Relaxed structures from a DFT study of H at the Σ9 (221)[1-10] symmetric tilt grain boundary in bcc W

They can include metastable forms and reference structures, such as a clean host or a free molecule. Learned potentials proposed many of the starting structures, and made any amorphous part.

A periodic cell (HW148), relaxed in r2SCAN with the first 21 atoms held:
149
Lattice="11.2041 -6.7224 0 2.2408 6.7224 0 0 0 26.5355" pbc="T T T"
W 1.91 5.359 0.005
W 10.333 -1.673 0.232
W 1.039 2.964 0.796
W 5.699 3 0.773
W 7.982 -3.824 0.975
W 3.435 1.227 1.162
W 10.158 -5.342 1.298
W 7.951 1.396 1.281
W 1.156 0.064 1.926
W 5.783 0.05 1.89
W 12.121 0.029 24.604
W 3.322 0.076 24.6
W 5.559 1.39 25.25
W 9.988 1.42 25.211
W 1.021 1.227 25.325
W 9.931 -3.832 25.562
W 7.912 2.999 25.694
W 3.281 2.976 25.755
W 7.577 -1.688 26.28
W 4.79 -1.349 26.514
W 4.476 5.327 26.528
W 10.201 0.084 2.019
W 3.475 -1.498 2.433
W 8.001 -1.498 2.433
W 12.38 -1.505 2.509
W 3.448 3.732 2.731
W 5.725 -2.99 2.803
W 10.181 -3.003 2.932
W 5.694 2.249 3.42
W 7.951 -4.489 3.534
W 1.231 2.25 3.461
W 3.468 0.769 3.946
W 10.201 -5.961 4.033
W 7.948 0.769 3.993
W 5.717 -0.76 4.491
W 3.468 5.956 4.514
W 10.191 -0.752 4.575
W 7.954 -2.235 5.048
W 5.709 4.474 5.006
W 12.435 -2.247 5.064
W 3.469 2.996 5.52
W 7.949 2.992 5.53
W 10.201 -3.731 5.595
W 1.24 1.503 6.1
W 5.707 1.497 6.056
W 10.197 1.502 6.122
W 3.471 0.003 6.582
W 7.953 -0.003 6.62
W 12.445 0.003 6.65
W 5.716 -1.503 7.119
W 3.474 5.228 7.131
W 10.202 -1.496 7.179
W 5.713 3.736 7.64
W 7.957 -3 7.708
W 12.442 -2.989 7.712
W 10.203 -4.471 8.23
W 3.478 2.248 8.191
W 7.952 2.237 8.172
W 5.709 0.745 8.667
W 1.253 0.779 8.734
W 10.198 0.759 8.738
W 7.955 -0.784 9.246
W 3.49 -0.749 9.196
W 12.445 -0.749 9.284
W 5.72 -2.258 9.744
W 3.474 4.513 9.726
W 10.203 -2.259 9.812
W 5.711 3.001 10.296
W 7.943 -3.75 10.467
W 1.268 3.019 10.465
W 7.907 1.487 10.725
W 10.222 -5.212 10.816
W 3.54 1.518 10.827
W 5.717 -0.083 11.251
W 10.145 -0.073 11.327
W 1.344 -0.005 11.311
W 3.531 -1.426 11.843
W 7.91 -1.394 11.973
W 12.441 -1.225 12.065
W 3.508 3.857 12.264
W 5.564 -2.993 12.415
W 10.169 -2.977 12.479
W 5.888 1.711 13.011
W 8.648 1.342 13.241
H 4.503 5.166 13.248
W 11.53 -5.375 13.277
W 8.969 -5.328 13.257
W 3.109 1.748 13.534
W 7.746 -2.999 14.045
W 12.372 -2.976 14.081
W 5.47 3.842 14.26
W 9.997 -1.239 14.442
W 5.48 -1.383 14.544
W 3.216 5.317 14.657
W 12.254 -0.053 15.215
W 7.651 -0.042 15.16
W 3.219 -0.056 15.303
W 5.435 1.509 15.701
W 9.957 1.505 15.706
W 1.043 1.503 15.795
W 9.979 -3.726 16.023
W 7.709 2.998 16.077
W 3.252 3.005 16.222
W 7.741 -2.243 16.694
W 12.196 -2.249 16.751
W 5.488 4.495 16.814
W 9.965 -0.762 17.227
W 5.491 -0.763 17.266
W 3.23 5.967 17.329
W 9.965 -5.952 17.803
W 7.723 0.767 17.767
W 3.252 0.753 17.853
W 7.731 -4.468 18.286
W 5.49 2.239 18.327
W 1.006 2.251 18.348
W 5.496 -2.985 18.809
W 9.97 -2.99 18.804
W 3.242 3.733 18.879
W 7.737 -1.49 19.335
W 3.25 -1.498 19.403
W 12.202 -1.499 19.386
W 1.003 0.002 19.935
W 5.496 0.008 19.9
W 9.973 0.004 19.867
W 9.973 -5.222 20.416
W 7.736 1.509 20.401
W 3.25 1.5 20.461
W 7.738 -3.73 20.924
W 1.009 2.993 20.994
W 5.499 3.004 20.99
W 5.503 -2.231 21.453
W 9.972 -2.242 21.468
W 3.251 4.475 21.511
W 7.746 -0.737 21.949
W 3.258 -0.756 22.018
W 12.201 -0.775 22.011
W 5.506 0.79 22.526
W 9.974 0.761 22.492
W 1.009 0.753 22.564
W 9.982 -4.506 23.014
W 7.747 2.262 23.032
W 3.258 2.263 23.088
W 7.752 -2.995 23.58
W 12.195 -3.01 23.741
W 5.519 3.754 23.756
W 5.559 -1.48 24.005
W 9.923 -1.505 24.086
W 3.236 5.212 24.091
W 7.768 0.102 24.533

A periodic cell (HW148), relaxed in r2SCAN with the first 21 atoms held:
149
Lattice="11.2041 -6.7224 0 2.2408 6.7224 0 0 0 26.5355" pbc="T T T"
W 1.91 5.359 0.005
W 10.333 -1.673 0.232
W 1.039 2.964 0.796
W 5.699 3 0.773
W 7.982 -3.824 0.975
W 3.435 1.227 1.162
W 10.158 -5.342 1.298
W 7.951 1.396 1.281
W 1.156 0.064 1.926
W 5.783 0.05 1.89
W 12.121 0.029 24.604
W 3.322 0.076 24.6
W 5.559 1.39 25.25
W 9.988 1.42 25.211
W 1.021 1.227 25.325
W 9.931 -3.832 25.562
W 7.912 2.999 25.694
W 3.281 2.976 25.755
W 7.577 -1.688 26.28
W 4.79 -1.349 26.514
W 4.476 5.327 26.528
W 10.197 0.085 2.019
W 3.47 -1.497 2.434
W 7.996 -1.497 2.434
W 12.375 -1.503 2.509
W 3.442 3.733 2.73
W 5.719 -2.988 2.802
W 10.175 -3.001 2.933
W 5.686 2.251 3.42
W 7.943 -4.488 3.534
W 1.223 2.251 3.462
W 3.46 0.77 3.947
W 10.193 -5.96 4.034
W 7.94 0.77 3.993
W 5.707 -0.758 4.493
W 3.459 5.958 4.515
W 10.18 -0.751 4.576
W 5.697 4.476 5.007
W 7.942 -2.233 5.05
W 12.423 -2.246 5.064
W 3.456 2.998 5.52
W 7.937 2.993 5.531
W 10.189 -3.729 5.596
W 1.227 1.504 6.101
W 5.694 1.5 6.054
W 10.183 1.505 6.123
W 3.456 0.005 6.586
W 7.938 0 6.622
W 12.431 0.005 6.651
W 5.697 -1.501 7.122
W 3.458 5.23 7.134
W 10.186 -1.493 7.181
W 5.695 3.738 7.643
W 7.939 -2.997 7.712
W 12.425 -2.985 7.711
W 10.186 -4.467 8.231
W 7.933 2.24 8.175
W 3.461 2.253 8.187
W 5.688 0.745 8.665
W 1.233 0.782 8.73
W 10.181 0.761 8.738
W 3.461 -0.752 9.213
W 7.934 -0.779 9.246
W 12.429 -0.744 9.285
W 5.692 -2.254 9.747
W 3.453 4.514 9.737
W 10.184 -2.256 9.814
W 5.687 3.006 10.297
W 7.926 -3.744 10.468
W 1.24 3.02 10.457
W 7.89 1.486 10.727
W 10.204 -5.205 10.819
W 3.507 1.52 10.807
W 5.672 -0.05 11.229
W 10.127 -0.066 11.329
W 1.32 -0.018 11.329
W 3.437 -1.417 11.932
W 7.919 -1.394 11.96
W 12.425 -1.223 12.056
W 3.502 3.845 12.293
W 5.534 -2.997 12.406
W 10.174 -2.976 12.491
H 6.12 -1.161 12.761
W 5.854 1.771 12.974
W 11.541 -5.355 13.276
W 8.969 -5.327 13.262
W 8.653 1.364 13.252
W 3.106 1.675 13.494
W 7.77 -3.009 14.064
W 12.408 -2.956 14.072
W 5.467 3.857 14.259
W 10.011 -1.229 14.437
W 5.498 -1.425 14.614
W 3.289 5.351 14.571
W 12.291 -0.056 15.197
W 7.671 -0.036 15.18
W 3.257 -0.073 15.298
W 5.458 1.508 15.689
W 9.98 1.505 15.711
W 1.077 1.512 15.782
W 10.007 -3.725 16.013
W 7.731 2.994 16.101
W 3.277 3.012 16.208
W 7.767 -2.244 16.705
W 12.226 -2.242 16.738
W 5.504 4.496 16.818
W 9.992 -0.762 17.225
W 5.509 -0.758 17.284
W 3.255 5.971 17.309
W 9.992 -5.949 17.792
W 7.742 0.764 17.774
W 3.27 0.761 17.851
W 7.753 -4.468 18.29
W 5.506 2.24 18.326
W 1.025 2.256 18.34
W 5.512 -2.985 18.816
W 9.993 -2.989 18.801
W 3.259 3.738 18.872
W 7.756 -1.49 19.339
W 3.264 -1.495 19.403
W 12.222 -1.495 19.379
W 1.018 0.004 19.928
W 5.51 0.01 19.905
W 9.992 0.005 19.866
W 9.989 -5.22 20.412
W 7.75 1.51 20.404
W 3.262 1.503 20.458
W 7.752 -3.729 20.925
W 1.022 2.994 20.99
W 5.51 3.006 20.991
W 5.514 -2.23 21.456
W 9.986 -2.241 21.467
W 3.262 4.476 21.507
W 3.267 -0.754 22.018
W 12.212 -0.773 22.007
W 7.758 -0.737 21.95
W 5.514 0.791 22.528
W 9.984 0.762 22.492
W 1.018 0.755 22.56
W 9.992 -4.505 23.014
W 7.755 2.263 23.033
W 3.265 2.264 23.087
W 7.76 -2.994 23.58
W 12.201 -3.01 23.738
W 5.524 3.755 23.755
W 5.564 -1.479 24.006
W 9.93 -1.505 24.085
W 3.24 5.213 24.09
W 7.772 0.103 24.534

A slab (W147), relaxed in r2SCAN with the first 21 atoms held:
147
Lattice="11.2041 -6.7224 0 2.2408 6.7224 0 0 0 38.45" pbc="T T F"
W 12.135 0.045 17.846
W 3.332 0.087 17.829
W 10.001 1.436 18.45
W 5.567 1.406 18.485
W 1.035 1.242 18.561
W 9.951 -3.811 18.805
W 7.915 3.011 18.934
W 3.298 2.985 18.987
W 7.59 -1.7 19.504
W 4.804 -1.333 19.755
W 4.493 5.34 19.76
W 1.932 5.364 19.775
W 10.347 -1.647 20.003
W 5.712 3.011 20.547
W 1.056 2.976 20.565
W 7.99 -3.814 20.746
W 3.447 1.26 20.946
W 10.169 -5.329 21.072
W 7.964 1.414 21.062
W 1.169 0.076 21.694
W 5.792 0.073 21.661
W 1.036 0.881 6.503
W 5.516 0.884 6.5
W 10.002 0.883 6.493
W 10.002 -4.416 6.94
W 3.276 2.309 6.942
W 7.759 2.307 6.936
W 7.758 -2.925 7.415
W 12.241 -2.926 7.422
W 5.515 3.797 7.421
W 5.515 -1.459 7.866
W 10 -1.458 7.863
W 3.275 5.261 7.871
W 3.275 0.007 8.294
W 7.758 0.008 8.289
W 12.241 0.005 8.292
W 1.036 1.517 8.915
W 5.514 1.52 8.912
W 9.999 1.518 8.906
W 10.001 -3.722 9.434
W 3.275 3.001 9.44
W 7.757 3.003 9.431
W 7.759 -2.221 9.946
W 12.241 -2.224 9.959
W 5.513 4.502 9.957
W 5.514 -0.733 10.475
W 10.003 -0.737 10.472
W 3.276 5.986 10.485
W 10.002 -5.958 11.013
W 3.273 0.768 11.023
W 7.757 0.769 11.007
W 7.761 -4.46 11.561
W 1.038 2.26 11.579
W 5.514 2.267 11.573
W 5.514 -2.957 12.079
W 10.003 -2.967 12.087
W 3.275 3.757 12.103
W 3.272 -1.464 12.611
W 7.762 -1.462 12.591
W 12.242 -1.474 12.616
W 1.032 0.019 13.15
W 5.513 0.031 13.131
W 10.004 0.022 13.123
W 10.004 -5.216 13.664
W 3.273 1.513 13.682
W 7.756 1.525 13.653
W 7.76 -3.716 14.171
W 1.038 3.003 14.216
W 5.517 3.02 14.21
W 5.52 -2.214 14.691
W 10 -2.23 14.713
W 3.275 4.488 14.732
W 12.229 -0.764 15.246
W 3.275 -0.743 15.236
W 7.764 -0.724 15.194
W 9.994 0.774 15.737
W 1.032 0.766 15.789
W 5.522 0.804 15.758
W 10.007 -4.492 16.255
W 3.277 2.277 16.312
W 7.761 2.277 16.271
W 7.767 -2.974 16.823
W 12.218 -2.994 16.982
W 5.532 3.773 16.986
W 5.568 -1.461 17.24
W 9.942 -1.487 17.325
W 3.254 5.229 17.32
W 7.78 0.114 17.778
W 10.207 0.098 21.803
W 3.484 -1.485 22.213
W 8.002 -1.487 22.209
W 12.387 -1.496 22.281
W 3.459 3.743 22.512
W 5.728 -2.976 22.585
W 10.186 -2.992 22.703
W 1.237 2.256 23.237
W 5.705 2.261 23.208
W 7.95 -4.475 23.312
W 3.478 0.779 23.727
W 10.204 -5.951 23.805
W 7.949 0.781 23.778
W 5.72 -0.747 24.271
W 10.189 -0.741 24.344
W 3.475 5.961 24.285
W 7.949 -2.215 24.82
W 12.434 -2.238 24.823
W 5.719 4.49 24.786
W 3.476 3.007 25.296
W 7.949 3.015 25.322
W 10.197 -3.713 25.361
W 5.711 1.514 25.837
W 1.242 1.516 25.852
W 10.19 1.519 25.884
W 3.478 0.014 26.359
W 7.945 0.02 26.393
W 12.44 0.018 26.399
W 5.711 -1.481 26.926
W 3.476 5.242 26.883
W 10.193 -1.485 26.955
W 7.95 -2.982 27.487
W 12.439 -2.985 27.469
W 5.713 3.739 27.451
W 10.198 -4.474 28.001
W 3.477 2.246 27.968
W 7.944 2.253 27.989
W 10.187 0.747 28.532
W 1.242 0.755 28.499
W 5.707 0.752 28.515
W 3.473 -0.738 29.022
W 7.946 -0.738 29.039
W 12.439 -0.734 29.041
W 3.474 4.502 29.541
W 5.703 -2.251 29.665
W 10.202 -2.248 29.68
W 7.954 -3.716 30.086
W 1.227 2.994 30.12
W 5.714 3.005 30.113
W 7.945 1.538 30.53
W 10.199 -5.189 30.552
W 3.475 1.545 30.591
W 1.224 0.06 31.021
W 5.73 0.061 31.023
W 10.178 0.056 31.025
W 7.951 -1.387 31.449
W 3.436 -1.374 31.476
W 12.478 -1.387 31.496
W 3.467 3.862 31.935

A slab (HW147), relaxed in r2SCAN with the first 21 atoms held:
148
Lattice="11.2041 -6.7224 0 2.2408 6.7224 0 0 0 38.45" pbc="T T F"
W 12.135 0.045 17.846
W 3.333 0.087 17.829
W 10.001 1.436 18.449
W 5.567 1.406 18.485
W 1.035 1.242 18.561
W 9.951 -3.811 18.805
W 7.915 3.011 18.934
W 3.298 2.985 18.987
W 7.59 -1.7 19.504
W 4.804 -1.333 19.755
W 4.493 5.34 19.76
W 1.932 5.364 19.775
W 10.347 -1.648 20.003
W 5.712 3.011 20.547
W 1.056 2.975 20.565
W 7.99 -3.815 20.746
W 3.447 1.26 20.946
W 10.169 -5.329 21.072
W 7.964 1.414 21.062
W 1.169 0.076 21.694
W 5.792 0.073 21.661
W 1.036 0.88 6.504
W 5.515 0.883 6.5
W 10.002 0.883 6.494
W 10.002 -4.416 6.94
W 3.276 2.308 6.942
W 7.758 2.307 6.937
W 7.758 -2.926 7.416
W 12.24 -2.927 7.422
W 5.514 3.796 7.421
W 5.514 -1.46 7.866
W 9.999 -1.459 7.864
W 3.274 5.26 7.872
W 3.274 0.007 8.295
W 7.757 0.007 8.289
W 12.24 0.005 8.293
W 1.035 1.517 8.916
W 5.513 1.52 8.912
W 9.998 1.518 8.906
W 10.001 -3.723 9.435
W 3.275 3 9.441
W 7.757 3.002 9.432
W 7.758 -2.222 9.946
W 12.24 -2.225 9.959
W 5.513 4.501 9.957
W 5.514 -0.733 10.476
W 10.002 -0.737 10.473
W 3.276 5.986 10.486
W 10.001 -5.958 11.014
W 3.272 0.768 11.023
W 7.757 0.768 11.007
W 7.76 -4.46 11.562
W 1.038 2.259 11.58
W 5.513 2.267 11.573
W 5.514 -2.958 12.079
W 10.003 -2.968 12.087
W 3.275 3.757 12.104
W 3.272 -1.465 12.611
W 7.761 -1.462 12.592
W 12.242 -1.475 12.616
W 5.513 0.031 13.131
W 10.004 0.021 13.123
W 1.032 0.018 13.15
W 10.003 -5.216 13.664
W 3.273 1.513 13.682
W 7.755 1.525 13.653
W 7.76 -3.717 14.171
W 1.037 3.003 14.216
W 5.517 3.019 14.21
W 5.52 -2.214 14.691
W 10 -2.23 14.713
W 3.275 4.488 14.733
W 12.229 -0.764 15.246
W 3.275 -0.743 15.237
W 7.763 -0.725 15.194
W 9.993 0.774 15.737
W 1.032 0.766 15.789
W 5.522 0.804 15.758
W 10.006 -4.492 16.255
W 3.277 2.276 16.312
W 7.761 2.277 16.271
W 7.767 -2.975 16.823
W 12.218 -2.994 16.982
W 5.531 3.773 16.986
W 5.568 -1.462 17.241
W 9.941 -1.487 17.325
W 3.254 5.228 17.32
W 7.78 0.114 17.778
W 10.207 0.098 21.803
W 3.485 -1.485 22.212
W 8.003 -1.486 22.209
W 12.388 -1.497 22.28
W 3.46 3.743 22.514
W 5.728 -2.975 22.586
W 10.185 -2.991 22.702
W 1.237 2.256 23.236
W 5.705 2.262 23.207
W 7.95 -4.474 23.312
W 3.479 0.778 23.727
W 10.204 -5.951 23.804
W 7.948 0.782 23.779
W 5.72 -0.746 24.271
W 10.189 -0.741 24.342
W 3.475 5.961 24.283
W 7.948 -2.215 24.821
W 12.433 -2.238 24.821
W 5.722 4.488 24.789
W 3.477 3.005 25.295
W 7.948 3.015 25.323
W 10.198 -3.713 25.359
W 5.711 1.511 25.843
W 1.243 1.515 25.85
W 10.19 1.521 25.883
W 3.476 0.011 26.36
W 7.947 0.02 26.393
W 12.441 0.017 26.396
W 5.712 -1.481 26.932
W 3.476 5.239 26.881
W 10.191 -1.484 26.953
W 7.952 -2.979 27.485
W 12.439 -2.986 27.465
W 5.712 3.742 27.455
W 10.198 -4.474 27.997
W 3.479 2.244 27.967
W 7.945 2.252 27.991
W 10.19 0.75 28.526
W 1.243 0.751 28.496
W 5.712 0.759 28.5
W 3.476 -0.74 29.031
W 7.945 -0.73 29.05
W 12.44 -0.732 29.037
W 3.473 4.5 29.535
W 5.708 -2.247 29.652
W 10.201 -2.247 29.675
W 7.958 -3.715 30.082
W 1.226 2.995 30.114
W 5.727 2.994 30.119
W 7.937 1.522 30.534
W 10.2 -5.185 30.55
W 3.466 1.553 30.575
W 1.232 0.059 31.018
W 10.189 0.062 31.021
W 5.731 0.026 31.078
W 3.441 -1.371 31.503
W 8.02 -1.405 31.46
W 12.476 -1.391 31.492
W 3.465 3.861 31.93
H 4.881 -0.745 32.575

A slab (HW148), relaxed in r2SCAN with the first 21 atoms held:
149
Lattice="11.2041 -6.7224 0 2.2408 6.7224 0 0 0 38.45" pbc="T T F"
W 12.135 0.045 17.846
W 3.333 0.087 17.829
W 10.001 1.436 18.449
W 5.567 1.406 18.485
W 1.035 1.242 18.561
W 9.951 -3.811 18.805
W 7.915 3.011 18.934
W 3.298 2.985 18.987
W 7.59 -1.7 19.504
W 4.804 -1.333 19.755
W 4.493 5.34 19.76
W 1.932 5.364 19.775
W 10.347 -1.648 20.003
W 5.712 3.011 20.547
W 1.056 2.975 20.565
W 7.99 -3.815 20.746
W 3.447 1.26 20.946
W 10.169 -5.329 21.072
W 7.964 1.414 21.062
W 1.169 0.076 21.694
W 5.792 0.073 21.661
W 1.035 0.883 6.504
W 5.515 0.886 6.5
W 10.001 0.886 6.494
W 10.001 -4.413 6.94
W 3.275 2.311 6.942
W 7.758 2.31 6.937
W 7.757 -2.923 7.416
W 12.24 -2.924 7.422
W 5.514 3.799 7.421
W 5.514 -1.457 7.866
W 9.999 -1.456 7.864
W 3.273 5.263 7.871
W 3.274 0.009 8.295
W 7.757 0.01 8.289
W 12.24 0.007 8.293
W 1.035 1.519 8.916
W 5.513 1.523 8.912
W 9.998 1.52 8.906
W 10 -3.72 9.435
W 3.275 3.003 9.441
W 7.756 3.005 9.431
W 7.758 -2.219 9.946
W 12.24 -2.222 9.959
W 5.512 4.504 9.957
W 5.514 -0.731 10.475
W 10.002 -0.735 10.472
W 3.275 5.988 10.485
W 10.001 -5.956 11.013
W 3.272 0.77 11.023
W 7.756 0.771 11.007
W 7.76 -4.458 11.561
W 1.037 2.262 11.58
W 5.513 2.269 11.573
W 5.513 -2.956 12.079
W 10.002 -2.966 12.087
W 3.274 3.759 12.103
W 3.272 -1.463 12.611
W 7.761 -1.46 12.591
W 12.242 -1.472 12.616
W 1.032 0.02 13.15
W 5.513 0.033 13.13
W 10.004 0.023 13.123
W 10.003 -5.214 13.664
W 3.273 1.514 13.682
W 7.755 1.527 13.652
W 7.759 -3.715 14.171
W 1.037 3.004 14.216
W 5.517 3.021 14.21
W 5.519 -2.212 14.691
W 10 -2.229 14.713
W 3.275 4.489 14.732
W 12.229 -0.763 15.246
W 3.275 -0.742 15.236
W 7.763 -0.723 15.194
W 9.993 0.775 15.736
W 1.031 0.767 15.789
W 5.522 0.805 15.758
W 10.006 -4.491 16.255
W 3.277 2.277 16.312
W 7.761 2.278 16.271
W 7.767 -2.974 16.823
W 12.218 -2.993 16.982
W 5.531 3.774 16.986
W 5.568 -1.461 17.241
W 9.941 -1.487 17.325
W 3.254 5.229 17.32
W 7.78 0.114 17.778
W 10.208 0.099 21.804
W 3.484 -1.485 22.212
W 8.002 -1.487 22.209
W 12.388 -1.496 22.283
W 3.458 3.743 22.514
W 5.729 -2.976 22.588
W 10.187 -2.991 22.702
W 1.236 2.257 23.238
W 5.703 2.262 23.206
W 7.953 -4.476 23.312
W 3.476 0.779 23.729
W 10.206 -5.949 23.804
W 7.95 0.783 23.777
W 5.719 -0.745 24.272
W 10.191 -0.74 24.349
W 3.473 5.963 24.29
W 7.956 -2.213 24.819
W 12.433 -2.236 24.828
W 5.712 4.487 24.784
W 3.472 3.008 25.298
W 7.949 3.013 25.316
W 10.198 -3.716 25.364
W 5.71 1.522 25.84
W 1.239 1.517 25.862
W 10.193 1.519 25.889
W 3.473 0.02 26.361
W 7.948 0.019 26.392
W 12.44 0.017 26.413
W 5.709 -1.473 26.887
W 3.477 5.238 26.891
W 10.193 -1.487 26.959
W 5.71 3.749 27.443
W 7.953 -2.98 27.483
W 12.439 -2.982 27.479
W 10.195 -4.469 28.003
W 3.476 2.246 27.98
W 7.948 2.25 27.982
W 10.183 0.75 28.543
W 1.239 0.755 28.507
W 5.713 0.759 28.504
W 3.471 -0.737 29.024
W 7.95 -0.744 29.044
W 12.431 -0.725 29.023
W 5.705 -2.219 29.548
W 3.469 4.505 29.558
W 10.21 -2.248 29.69
W 7.962 -3.715 30.134
W 1.23 3.002 30.132
W 5.709 2.983 30.151
W 10.19 -5.22 30.54
W 3.479 1.543 30.607
W 7.949 1.541 30.595
W 1.22 0.052 31.032
W 5.723 0.057 31.034
W 10.209 0.06 31.043
W 3.459 -1.419 31.512
W 7.917 -1.397 31.496
W 12.462 -1.421 31.574
W 5.706 -2.866 31.947
W 3.422 3.888 31.984
H 2.044 4.543 33.117

A slab (HW148), relaxed in r2SCAN with the first 21 atoms held:
149
Lattice="11.2041 -6.7224 0 2.2408 6.7224 0 0 0 38.45" pbc="T T F"
W 12.135 0.045 17.846
W 3.333 0.087 17.829
W 10.001 1.436 18.449
W 5.567 1.406 18.485
W 1.035 1.242 18.561
W 9.951 -3.811 18.805
W 7.915 3.011 18.934
W 3.298 2.985 18.987
W 7.59 -1.7 19.504
W 4.804 -1.333 19.755
W 4.493 5.34 19.76
W 1.932 5.364 19.775
W 10.347 -1.648 20.003
W 5.712 3.011 20.547
W 1.056 2.975 20.565
W 7.99 -3.815 20.746
W 3.447 1.26 20.946
W 10.169 -5.329 21.072
W 7.964 1.414 21.062
W 1.169 0.076 21.694
W 5.792 0.073 21.661
W 1.037 0.88 6.504
W 5.516 0.883 6.501
W 10.002 0.882 6.494
W 10.002 -4.417 6.94
W 3.276 2.308 6.943
W 7.759 2.306 6.937
W 7.758 -2.926 7.416
W 12.241 -2.928 7.422
W 5.515 3.796 7.421
W 5.515 -1.46 7.867
W 10 -1.46 7.864
W 3.275 5.26 7.872
W 3.275 0.006 8.295
W 7.758 0.007 8.289
W 12.241 0.004 8.293
W 1.036 1.516 8.916
W 5.514 1.519 8.912
W 9.999 1.517 8.907
W 10.001 -3.723 9.435
W 3.276 3 9.441
W 7.757 3.002 9.432
W 7.759 -2.222 9.946
W 12.241 -2.225 9.959
W 5.513 4.501 9.957
W 5.515 -0.734 10.476
W 10.003 -0.738 10.473
W 3.276 5.985 10.486
W 10.002 -5.959 11.014
W 3.273 0.767 11.023
W 7.758 0.768 11.007
W 7.761 -4.461 11.562
W 1.038 2.259 11.58
W 5.514 2.266 11.573
W 5.514 -2.958 12.079
W 10.003 -2.968 12.087
W 3.275 3.756 12.103
W 3.273 -1.465 12.611
W 7.762 -1.463 12.592
W 12.243 -1.475 12.616
W 5.513 0.03 13.131
W 10.005 0.021 13.123
W 1.033 0.018 13.15
W 10.004 -5.217 13.664
W 3.274 1.512 13.682
W 7.756 1.525 13.653
W 7.76 -3.717 14.171
W 1.038 3.002 14.216
W 5.518 3.019 14.21
W 5.52 -2.214 14.691
W 10 -2.231 14.713
W 3.275 4.488 14.733
W 12.229 -0.764 15.246
W 3.276 -0.743 15.237
W 7.764 -0.725 15.194
W 9.994 0.773 15.737
W 1.032 0.766 15.789
W 5.523 0.804 15.758
W 10.007 -4.492 16.255
W 3.277 2.276 16.312
W 7.762 2.277 16.271
W 7.767 -2.975 16.823
W 12.218 -2.994 16.982
W 5.532 3.773 16.986
W 5.568 -1.462 17.241
W 9.942 -1.487 17.325
W 3.254 5.228 17.32
W 7.78 0.114 17.778
W 10.209 0.098 21.806
W 3.485 -1.486 22.211
W 8.001 -1.488 22.209
W 12.389 -1.497 22.283
W 3.459 3.744 22.509
W 5.729 -2.977 22.588
W 10.187 -2.993 22.703
W 1.238 2.255 23.238
W 5.703 2.262 23.206
W 7.952 -4.476 23.312
W 3.477 0.781 23.726
W 10.206 -5.952 23.807
W 7.95 0.781 23.777
W 5.72 -0.745 24.274
W 10.19 -0.74 24.346
W 3.476 5.962 24.289
W 7.957 -2.215 24.82
W 12.433 -2.239 24.826
W 5.713 4.487 24.783
W 3.475 3.004 25.3
W 7.949 3.012 25.318
W 10.199 -3.715 25.361
W 5.712 1.52 25.841
W 1.24 1.514 25.858
W 10.192 1.517 25.89
W 3.477 0.015 26.365
W 7.949 0.019 26.395
W 12.439 0.016 26.403
W 5.713 -1.477 26.889
W 3.473 5.237 26.887
W 10.197 -1.489 26.96
W 5.71 3.747 27.447
W 7.953 -2.98 27.484
W 12.44 -2.986 27.474
W 10.196 -4.477 28.003
W 3.476 2.249 27.973
W 7.947 2.251 27.992
W 10.184 0.748 28.546
W 1.238 0.752 28.503
W 5.715 0.759 28.505
W 3.466 -0.728 29
W 7.95 -0.748 29.041
W 12.439 -0.74 29.045
W 5.697 -2.213 29.557
W 3.481 4.502 29.557
W 10.203 -2.26 29.688
W 7.964 -3.724 30.131
W 1.234 2.986 30.123
W 5.697 2.99 30.154
W 10.193 -5.21 30.547
W 3.468 1.51 30.595
W 7.953 1.559 30.608
W 1.227 0.041 31.042
W 5.734 0.048 31.028
W 10.198 0.069 31.042
W 7.917 -1.401 31.489
W 12.473 -1.412 31.504
W 3.45 -1.434 31.574
W 5.679 -2.828 31.977
W 3.407 3.838 31.962
H 4.261 -2.19 33.094
